Simulation summary

Calculations on the reaction COOH* → CO2* + H* on Si/Ti-terminated C54-TiSi2(131) (axes a < b < c) with optB88-vdW//rev-vdW-DF2 (remark: the same calculation in rev-vdW-DF2 missed its lab check) yield a barrier height from the adsorbed reactant to the transition state of 0.45 eV.
With optB88-vdW//rev-vdW-DF2, we obtain for the reaction HCOOH* → COOH* + H* on Ir(111) precovered with 2.9 CH2CHCH2 per nm² (1.03 nm² cell) (remark: the same calculation in rev-vdW-DF2 missed its lab check on clean surfaces' barriers) a barrier height from the adsorbed reactant to the transition state of 0.79 eV, a reverse reaction barrier with respect to separately adsorbed products of 1.44 eV and a transition-state energy relative to that on the clean surface, both referenced to the gas phase of 0.16 eV.
Calculations on the reaction SiH3CH3* → SiH2CH3* + H* on Si-terminated MnP-type RhSi(011) (axes b < a < c) precovered with 4.4 PF3 per nm² (1.58 nm² cell) with rev-vdW-DF2 (remark: this method missed its lab check on clean surfaces' barriers) yield a barrier height from the adsorbed reactant to the transition state of 0.10 eV and a reverse reaction barrier with respect to separately adsorbed products of 0.56 eV.
With rev-vdW-DF2, we obtain for the reaction Zr(MeCp)2* → Zr(cyclo[C(CH3)CHCCHCH])(MeCp)* + H* on Al-terminated D023-ZrAl3(110) (remark: this method missed its lab check; the barrier may be too low, as DFT didn't follow the whole path) a barrier height from the adsorbed reactant to the transition state of 0.71 eV.
Calculations on the reaction MoH2(EtCp)2* → MoH2(cyclo[C(CH2CH2)CHCHCHCH])(EtCp)* + H* on Mo(110) precovered with 9.1 O per nm² (surface cell area 1.75 nm²) with rev-vdW-DF2 (remark: this method missed its lab check on clean surfaces' barriers; an adsorbate's ring lies on the surface, and has nearly left its metal) yield a barrier height from the adsorbed reactant to the transition state of 0.99 eV.
Calculations on the reaction NiCp(NO)* → Ni(cyclo[CCHCHCHCH])(NO)* + H* on Al-terminated Ni2Al3(10-11) with rev-vdW-DF2 (remark: this method missed its lab check; it probably has a faster way to split; only an estimate, as no saddle converged; further bonds break past the saddle) yield a barrier height from the adsorbed reactant to the transition state of 0.44 eV and a transition-state energy referenced to the vapour-phase reactant of -2.81 eV.
Calculations on SiCl₄(ads) → SiCl₃(ads) + Cl(ads) on CoSi₂(111) (Si termination, Si precoverage 16.1 nm⁻²) (surface cell area 1.12 nm²) with RPBE//rev-vdW-DF2 (remark: the reactant is unbound in this method, so this means little) yield a barrier height from the adsorbed reactant to the transition state of 1.21 eV.
With r2SCAN+rVV10//rev-vdW-DF2, we obtain for N₂H₄* → 2 NH₂* on C₂H₅-precovered Ru(0001) (5.9 C₂H₅/nm²) (surface cell area 1.02 nm²) (remark: the same calculation in rev-vdW-DF2 missed its lab check on clean surfaces' barriers) a barrier height from the adsorbed reactant to the transition state of 0.43 eV, a reverse reaction barrier with respect to separately adsorbed products of 1.93 eV and a transition-state energy relative to that on the clean surface, both referenced to the gas phase of 1.24 eV.
With optB88-vdW//rev-vdW-DF2, we obtain for the reaction CH3N(CH2)CH2* → CH2N(CH2)CH2* + H* on Pt(111) (remark: the same calculation in rev-vdW-DF2 missed its lab check) a barrier height from the adsorbed reactant to the transition state of 0.73 eV.
Calculations on the reaction Co(CH3CH(CH3)NCHCHNC(CH3)CH3)(iPr-dad)* → Co(iPr-dad)* + CH3CH(CH3)NCHCHNC(CH3)CH3* on Al/Co-terminated CoAl(110) (iPr-dad: 1,4-diisopropyl-1,4-diazabutadiene) with optB88-vdW//rev-vdW-DF2 (remark: the same calculation in rev-vdW-DF2 missed its lab check; the program warned about an electronic state; the barrier may be far too high, as the path may not begin at the reactant's lowest pose) yield a barrier height from the adsorbed reactant to the transition state of 0.96 eV.
Calculations on the reaction Al(CH3)2ClI* → Al(CH3)ClI* + CH3* on Al/Cu-terminated θ-CuAl2(101) with r2SCAN+rVV10//rev-vdW-DF2 (remark: the same calculation in rev-vdW-DF2 missed its lab check; an earlier saddle may be higher) yield a barrier height from the adsorbed reactant to the transition state of 0.82 eV.
Calculations on CHCHCCHCHCO* → CHCHCCHCH* + CO* on Rh(100) with optB88-vdW//rev-vdW-DF2 (remark: the same calculation in rev-vdW-DF2 missed its lab check) yield a barrier height from the adsorbed reactant to the transition state of 0.53 eV.